* ZnAl2Se2S2 (space group C2): r2SCAN strongest Raman line 146 cm-1, strongest Raman line percent of area 37, strongest Raman line efficiency 440 ×10⁻⁹ per cm per sr, total Raman efficiency 1200 ×10⁻⁹ per cm per sr, mean electronic permittivity 5.18
* monoclinic ZnSiP (space group C2/m): HSE06 with spin–orbit coupling undoped Seebeck coefficient (best conducting, 300 K) -3 μV/K, undoped Seebeck coefficient (best conducting, 600 K) -26 μV/K, undoped Seebeck coefficient (best conducting, 900 K) -41 μV/K, undoped Seebeck coefficient (second, 300 K) -165 μV/K, undoped Seebeck coefficient (second, 600 K) -92 μV/K, undoped Seebeck coefficient (second, 900 K) -53 μV/K
* Zn3WN4 (space group I-42m), at 300 K: r2SCAN lattice thermal conductivity 43 W/(m K), isotopically pure lattice thermal conductivity 48 W/(m K), lattice thermal conductivity in 100 nm grains 17 W/(m K), lattice thermal diffusivity 17 mm²/s, isochoric heat capacity 2.57 MJ/(m³ K), heat capacity weighted anharmonic linewidth percent of frequency 0.55
* chalcopyrite zinc tin antimonide: r2SCAN+rVV10 rms displacement along one axis at 298 K (Zn) 0.126 Å, rms displacement along one axis at 298 K (Sn) 0.112 Å, rms displacement along one axis at 298 K (Sb) 0.110 Å
* rhombohedral HgGa<sub>4</sub>P<sub>4</sub>Se (space group R3m), conduction-band electrons: r2SCAN with spin–orbit coupling Seebeck coefficient at 600 K (doping 1e+18 per cm³) -444 μV/K, Seebeck coefficient at 600 K (doping 1e+19 per cm³) -286 μV/K, Seebeck coefficient at 600 K (doping 1e+20 per cm³) -187 μV/K, Seebeck coefficient at 600 K (doping 1e+21 per cm³) -84 μV/K
* TbCl2F (space group C2/c): HSE06 electronic permittivity 3.17, refractive index 1.78, birefringence 0.071, reflectance below the gap 0.079, electronic polarisability 8.31 Å³ per formula unit
* monoclinic Cu<sub>2</sub>HgSiSeS<sub>3</sub> (space group Cm), conduction-band electrons: HSE06 with spin–orbit coupling highest power factor over relaxation time (300 K) 3.8 ×10¹⁰ W/(m K² s), highest power factor over relaxation time (600 K) 14 ×10¹⁰ W/(m K² s), highest power factor over relaxation time (900 K) 27 ×10¹⁰ W/(m K² s)
* cubic Al<sub>4</sub>SbAs<sub>3</sub> (space group P-43m), positive charge carriers (holes): r2SCAN with spin–orbit coupling (remark: The undoped crystal's own electrons and holes change the coefficient by 10 μV/K or more up to 10¹⁸ per cm³ at 900 K, and the second set's often at heavier doping and lower temperature too. Those values hang on the gap, and on giving electrons and holes the same relaxation time. r2SCAN usually makes a gap too narrow. HSE06 gives these bands a gap of 1.21 eV) Seebeck coefficient at 900 K (doping 1e+18 per cm³) 628 μV/K, Seebeck coefficient at 900 K (doping 1e+19 per cm³) 458 μV/K, Seebeck coefficient at 900 K (doping 1e+20 per cm³) 269 μV/K, Seebeck coefficient at 900 K (doping 1e+21 per cm³) 124 μV/K
* monoclinic K<sub>2</sub>Se<sub>2</sub>O<sub>7</sub> (space group C2/c), conduction-band electrons: HSE06 with spin–orbit coupling highest power factor over relaxation time (300 K) 3.4 ×10¹⁰ W/(m K² s), highest power factor over relaxation time (600 K) 9.1 ×10¹⁰ W/(m K² s), highest power factor over relaxation time (900 K) 15 ×10¹⁰ W/(m K² s)
* Ca2WO5 (space group C2): r2SCAN (remark: signs depend on the cell's orientation) second-harmonic coefficient (d22) 2.19 pm/V, second-harmonic coefficient (d16) -1.48 pm/V, second-harmonic coefficient (d23) -1.46 pm/V, second-harmonic coefficient (d14) 0.25 pm/V
* tetragonal MgIn<sub>2</sub>Te<sub>4</sub> (magnesium indium telluride) (space group I-4), evaluated at temperature T = 600 K: r2SCAN+rVV10 lattice thermal conductivity within one 100 nm grain (a) 0.90 W/(m K), lattice thermal conductivity within one 100 nm grain (b) 0.90 W/(m K), lattice thermal conductivity within one 100 nm grain (c) 1.1 W/(m K)
* Pd (palladium), evaluated at temperature T = 300 K: r2SCAN frequency below which heat is carried (50%) 114 cm-1, frequency below which heat is carried (90%) 162 cm-1
* MoCr2Si6 (space group C222): r2SCAN (remark: signs depend on the cell's orientation) piezoelectric stress coefficient (e14) -0.61 C/m², piezoelectric stress coefficient (e25) 0.11 C/m², piezoelectric stress coefficient (e36) -0.16 C/m²
* K3Nb3O6(BO3)2 (space group P31m): r2SCAN nearest neighbours (B–O) 1.37 Å, nearest neighbours (Nb–O) 1.84 Å, nearest neighbours (K–O) 2.76 Å
* BaBS3 (space group P1): r2SCAN+rVV10 (remark: without LO-TO splitting) top optical phonon 951 cm⁻¹
* tetragonal Ca<sub>2</sub>BiH (space group P4/nmm), evaluated at temperature T = 300 K: r2SCAN lattice thermal conductivity 3.3 W/(m K), isotopically pure lattice thermal conductivity 3.3 W/(m K), lattice thermal conductivity in 100 nm grains 2.4 W/(m K), lattice thermal diffusivity 2.3 mm²/s, isochoric heat capacity 1.41 MJ/(m³ K), heat capacity weighted anharmonic linewidth percent of frequency 2.4
* rhombohedral RhSiTe<sub>3</sub> (space group R-3): r2SCAN and r2SCAN+rVV10 highest polar longitudinal frequency 364 cm-1
* luzonite-type InGa<sub>3</sub>N<sub>4</sub>, evaluated at temperature T = 600 K: r2SCAN cubic forces at classical thermal displacements percent of harmonic 20, four phonon percent of heat carrying phonons scattering 12, tunnelling percent of conductivity 1
* monoclinic Sr<sub>2</sub>NbN<sub>3</sub> (space group C2/c), evaluated at temperature T = 600 K: r2SCAN lattice thermal conductivity 1.4 W/(m K), isotopically pure lattice thermal conductivity 1.4 W/(m K), lattice thermal conductivity in 100 nm grains 1.3 W/(m K), lattice thermal diffusivity 0.64 mm²/s, isochoric heat capacity 2.19 MJ/(m³ K), heat capacity weighted anharmonic linewidth percent of frequency 5.8
* monoclinic KLiYF<sub>5</sub> (KLYF) (space group P2<sub>1</sub>/c): r2SCAN strongest Raman line 435 cm-1, strongest Raman line percent of area 19, strongest Raman line efficiency 5.2 ×10⁻⁹ per cm per sr, total Raman efficiency 28 ×10⁻⁹ per cm per sr, mean electronic permittivity 2.14
* orthorhombic ScVO<sub>3</sub> (space group Pnma): r2SCAN+U percent change of axes for 1 percent of volume (a) 0.18, percent change of axes for 1 percent of volume (b) 0.57, percent change of axes for 1 percent of volume (c) 0.25
* MgZnMnO4 (magnesium zinc manganese oxide) (space group Imma): r2SCAN+U rms displacement at 298 K (Mg, a) 0.068 Å, rms displacement at 298 K (Mg, b) 0.066 Å, rms displacement at 298 K (Mg, c) 0.070 Å, rms displacement at 298 K (Zn, a) 0.066 Å, rms displacement at 298 K (Zn, b) 0.082 Å, rms displacement at 298 K (Zn, c) 0.069 Å
* orthorhombic MgCdTe<sub>2</sub> (space group Pmc2<sub>1</sub>): r2SCAN+rVV10 rms displacement at 298 K (Te, a) 0.133 Å, rms displacement at 298 K (Te, b) 0.134 Å, rms displacement at 298 K (Te, c) 0.134 Å
* monoclinic NaDyNiWO<sub>6</sub> (space group P2<sub>1</sub>): r2SCAN+U rms displacement at 298 K (Na, a) 0.106 Å, rms displacement at 298 K (Na, b) 0.112 Å, rms displacement at 298 K (Na, c) 0.113 Å, rms displacement at 298 K (Dy, a) 0.067 Å, rms displacement at 298 K (Dy, b) 0.064 Å, rms displacement at 298 K (Dy, c) 0.067 Å
* orthorhombic BaS<sub>2</sub> (barium disulfide) (space group Immm): r2SCAN+rVV10 (remark: has imaginary modes) most imaginary phonon frequency -11 cm-1, highest phonon frequency 489 cm-1
* tetragonal CdZnO<sub>2</sub> (space group P-4m2): HSE06 with spin–orbit coupling undoped conductivity over relaxation time (900 K) 0.0011 ×10¹⁸ per Ω m s
* rhombohedral As<sub>2</sub>Se<sub>3</sub> (arsenic triselenide) (space group R-3m), conduction-band electrons: HSE06 with spin–orbit coupling Seebeck coefficient at 900 K (doping 1e+18 per cm³) -340 μV/K, Seebeck coefficient at 900 K (doping 1e+19 per cm³) -379 μV/K, Seebeck coefficient at 900 K (doping 1e+20 per cm³) -220 μV/K, Seebeck coefficient at 900 K (doping 1e+21 per cm³) -116 μV/K
* cubic SrSiO<sub>3</sub> (strontium metasilicate) (space group Pm-3m): r2SCAN mean phonon frequency (Sr) 187 cm-1, mean phonon frequency (Si) 428 cm-1, mean phonon frequency (O) 470 cm-1
* rhombohedral YAgTeS (space group R-3m): r2SCAN and r2SCAN+rVV10 electronic permittivity 8.22, ionic permittivity 8.28, refractive index 2.87, birefringence 0.069, reflectance below the gap 0.233, electronic polarisability 17.1 Å³ per formula unit
* monoclinic Ge(TeO<sub>3</sub>)<sub>2</sub> (space group P2<sub>1</sub>/c), evaluated at temperature T = 600 K: r2SCAN lattice thermal conductivity within one 100 nm grain (a) 3.9 W/(m K), lattice thermal conductivity within one 100 nm grain (b) 1.7 W/(m K), lattice thermal conductivity within one 100 nm grain (c) 2.6 W/(m K)
* rhombohedral CsSmS<sub>2</sub> (space group R-3m): r2SCAN+rVV10 energy of formation -2.15 eV per atom
* cubic Mg<sub>3</sub>ZnO<sub>4</sub> (space group P-43m): r2SCAN rms displacement along one axis at 298 K (Mg) 0.077 Å, rms displacement along one axis at 298 K (Zn) 0.080 Å, rms displacement along one axis at 298 K (O) 0.079 Å